- ScNbGe, (001) film, about 7 Å thick (on the ordered crystal's own axes), with As for the outermost Sc: BLYP (remark: doubtful) vacuum work function 4.0 eV
- ScNi2Ge2 in I4/mmm, (100) surface, 7.7 Å film: r2SCAN vacuum work function 4.4 eV
- Pt3RhRu4 in No. 99, (110) surface, d_slab = 3.8 Å: PBEsol vacuum work function 5.4 eV
- Al2Pt5Mg in No. 139, (100) surface, d_slab = 6.0 Å: HSE12 vacuum work function 4.9 eV
- SrZn3 in C2/m, (100) surface, 15.2 Å film: PBEsol vacuum work function 3.1 eV
- Ru3NbGe2 in No. 123, (110) surface, d_slab = 4.2 Å: rev-vdW-DF2 vacuum work function 4.8 eV
- Si2Te, Cl substituting for Te in a sheet, 1 in 8: TASK (remark: doubtful) vacuum work function 3.7 eV
- In5Te2Se2S in R3m, (11-20) surface, 4.2 Å film: HSE06 vacuum work function 4.5 eV